Computed values

trigonal Ca1 S2 [#164]
functional: OFR2
remark: doubtful: it includes the strain energy of another functional's geometry
energy relative to the Pna21 structure: 703.1 meV/atom